DFT results

a-SiO2 with a free-OH surface coverage of 1.4 groups/nm², etch step (*O)3Si(OH) + HF(g) → (*O)3SiF + H2O(g) (HF replacing OH), initial coordination shell of the reacting Si: 4 O at 1.62, 1.64, 1.64 and 1.66 Å, scissile bond 1.62 Å, supercell area 1.45 nm² by transition-state theory on HSE06-D3(BJ)//r2SCAN+rVV10 (remark: r2SCAN+rVV10 missed its lab check on barriers; one patch of a glass that a learned potential made; one site of one small amorphous model; other bonds change too; the surface is metastable, as it has a lower form) => decadic logarithm of the barrier-crossing rate constant in s⁻¹ from the adsorbed state at 25 °C -8.7, decadic logarithm of the barrier-crossing rate constant in s⁻¹ from the adsorbed state at 250 °C 0.2, decadic logarithm of the barrier-crossing rate constant in s⁻¹ from the adsorbed state at 600 °C 4.8
otherwise clean Ge(001)-2×1 with in-plane strain ε∥ = −1.5%, reaction SiH2Cl* → SiH2* + Cl* (decomposition of an adsorbed fragment; the group's Cl moves to a surface Ge atom that is three or more bonds from its site, and its Si atom bonds to a surface Ge atom that is two bonds from its site) at the two atoms of one dimer (Ge-SiH2Cl and Ge-Cl), A = 2.48 nm² per surface cell by transition-state theory on rev-vdW-DF2//r2SCAN+rVV10 (remark: r2SCAN+rVV10 missed its lab check on barriers; a state with two lone dangling bonds may have a lower, spin-polarized form; the reference surface relaxed to a lower form) => base-10 logarithm of the barrier-crossing rate constant in s⁻¹ at 300 °C 3.8, base-10 logarithm of the barrier-crossing rate constant in s⁻¹ at 400 °C 5.1, base-10 logarithm of the barrier-crossing rate constant in s⁻¹ at 500 °C 6.1
clean (111) surface of Al, reaction AlCl3 → AlCl2* + Cl* (dissociative adsorption), A = 1.10 nm² per surface cell by transition-state theory on RPBE//r2SCAN+rVV10 (remark: r2SCAN+rVV10 missed its lab check on barriers) => log k (base 10, s⁻¹) referenced to the adsorbed state, T = 100 °C 8.6, log k (base 10, s⁻¹) referenced to the adsorbed state, T = 200 °C 9.6, log k (base 10, s⁻¹) referenced to the adsorbed state, T = 300 °C 10.3, log k (base 10, s⁻¹) referenced to the adsorbed state, T = 400 °C 10.7
β-Si3N4(0001) (NH2: 6.0/nm², NH: 6.0/nm²), reaction N-H* + BEt3 → N-BEt2* + C2H6 (first ligand exchange), in-plane supercell area of 1.50 nm² by transition-state theory on r2SCAN+rVV10 (remark: this method missed its lab check on barriers) => decadic logarithm of the unimolecular rate constant (s⁻¹) for reaction of the adsorbed complex at 100 °C -6.2, decadic logarithm of the unimolecular rate constant (s⁻¹) for reaction of the adsorbed complex at 200 °C -2.1, decadic logarithm of the unimolecular rate constant (s⁻¹) for reaction of the adsorbed complex at 300 °C 0.6, decadic logarithm of the unimolecular rate constant (s⁻¹) for reaction of the adsorbed complex at 400 °C 2.5
otherwise adsorbate-free InN(10-10) surface, reaction Ga(CH3)2* + H* → GaCH3* + CH4(g) (elimination from an adsorbed fragment; the group's CH3 leaves with the other site's H) at two bonded surface atoms (In-H and N-Ga(CH3)2), A = 1.61 nm² per surface cell by transition-state theory on HSE06-D3(BJ)//r2SCAN+rVV10 (remark: not checked against measurements; a carrier lies partly on the slab's underside; the surface rearranged as it relaxed) => base-10 logarithm of the barrier-crossing rate constant in s⁻¹ at 400 °C -1.8, base-10 logarithm of the barrier-crossing rate constant in s⁻¹ at 550 °C 0.9, base-10 logarithm of the barrier-crossing rate constant in s⁻¹ at 700 °C 2.8
hydroxylated α-Al2O3(0001), with 15.3 bridging OH per nm², reaction O-Al(NMe2)2* + H2O → O-Al(NMe2)(OH)* + HNMe2 (co-reactant's ligand exchange; following O-H* + Al(NMe2)3 → O-Al(NMe2)2* + HNMe2; the grafted Al is bonded to one O and one OH of the surface), 1.37 nm² cell by transition-state theory on HSE06-D3(BJ)//r2SCAN+rVV10 (remark: r2SCAN+rVV10 missed its lab check on barriers) => common logarithm of the barrier-crossing rate constant in s⁻¹, starting from an intermediate, T = 100 °C 6.9, common logarithm of the barrier-crossing rate constant in s⁻¹, starting from an intermediate, T = 200 °C 8.0, common logarithm of the barrier-crossing rate constant in s⁻¹, starting from an intermediate, T = 300 °C 8.7, common logarithm of the barrier-crossing rate constant in s⁻¹, starting from an intermediate, T = 400 °C 9.2
Ti(0001) with a terrace Br coverage of 3.4 nm⁻², etch step *TiBr2 + *Br → TiBr3(g) (the Ti is an adatom, and takes Br from the terrace), surface area of 1.19 nm² per cell by transition-state theory on r2SCAN+rVV10 (remark: not checked against measurements; a higher saddle may lie on the way; r2SCAN+rVV10's magnetism here may be an artefact; the products lie above the transition state) => log10 of the first-order rate constant k (s⁻¹) for crossing the barrier at 25 °C 10.3, log10 of the first-order rate constant k (s⁻¹) for crossing the barrier at 250 °C 11.4, log10 of the first-order rate constant k (s⁻¹) for crossing the barrier at 600 °C 11.9
clean GaN(0001) with N adatoms, strained by −3.0% in its plane, reaction 2 N (adatoms) → N2(g) (desorption of a group V dimer) at two adatoms in neighbouring hollows (bare N and bare N), not counting the cost of moving one adatom there from the 2×2 pattern, 0.99 nm² cell by transition-state theory on RPBE//r2SCAN+rVV10 (remark: not checked against measurements; a spin crossing wasn't calculated; its electronic state is in doubt; the forward barrier counts from a state in which a bond has already changed) => log10 of the rate coefficient in s⁻¹ for the barrier crossing out of an intermediate at 700 °C -1.3, log10 of the rate coefficient in s⁻¹ for the barrier crossing out of an intermediate at 900 °C 1.3, log10 of the rate coefficient in s⁻¹ for the barrier crossing out of an intermediate at 1100 °C 3.2
clean Si(001)-(2×1) apart from the reaction site, reaction F* + H* → HF(g) (recombinative desorption) at facing atoms of two dimer rows (Si-F and Ge-H), A = 2.36 nm² per surface cell by transition-state theory on RPBE//r2SCAN+rVV10 (remark: r2SCAN+rVV10 missed its lab check on barriers; a bare dimer is flat rather than buckled in some state; a spin crossing wasn't calculated; a state with two lone dangling bonds may have a lower, spin-polarized form) => base-10 logarithm of the barrier-crossing rate constant in s⁻¹ at 400 °C -6.4, base-10 logarithm of the barrier-crossing rate constant in s⁻¹ at 600 °C -1.8, base-10 logarithm of the barrier-crossing rate constant in s⁻¹ at 800 °C 1.0, base-10 logarithm of the barrier-crossing rate constant in s⁻¹ at 1000 °C 3.0
otherwise clean AlN(10-10), reaction In(CH3)2* → InCH3* + CH3* (decomposition of an adsorbed fragment; the group's CH3 moves to a surface Al atom that is three or more bonds from its site, and its In atom bonds to a surface N atom that is two bonds from its site) at two bonded surface atoms (Al-H and N-In(CH3)2), 1.23 nm² cell by transition-state theory on RPBE//r2SCAN+rVV10 (remark: r2SCAN+rVV10 missed its lab check on barriers; the saddle may be that of another motion) => common logarithm of the barrier-crossing rate coefficient in s⁻¹ at 1600 °C 12.6
otherwise H-covered Si(001)-2×1, reaction Si(SiH3)4(g) → Si(SiH3)3* + SiH3* (dissociative adsorption) at the two atoms of one dimer (bare Si and bare Si), 2.36 nm² cell by transition-state theory on HSE06-D3(BJ)//r2SCAN+rVV10 (remark: r2SCAN+rVV10 missed its lab check on barriers) => decadic logarithm of the unimolecular rate constant (s⁻¹) for reaction of the adsorbed complex at 400 °C 8.9, decadic logarithm of the unimolecular rate constant (s⁻¹) for reaction of the adsorbed complex at 600 °C 9.7, decadic logarithm of the unimolecular rate constant (s⁻¹) for reaction of the adsorbed complex at 800 °C 10.2, decadic logarithm of the unimolecular rate constant (s⁻¹) for reaction of the adsorbed complex at 1000 °C 10.5
pristine bixbyite In2O3(111), etch step *OH + *OH → *O + H2O(g) (H2O forming from OH and a neighbouring OH; once the site has reacted with 2 HCl), simulation cell of 1.78 nm² by transition-state theory on HSE06-D3(BJ)//r2SCAN+rVV10 (remark: not checked against measurements; the initial surface may have a lower form; the products lie above the transition state) => log₁₀[k(25 °C)/s⁻¹] for the barrier-crossing step -11.4, log₁₀[k(250 °C)/s⁻¹] for the barrier-crossing step -0.9, log₁₀[k(600 °C)/s⁻¹] for the barrier-crossing step 4.7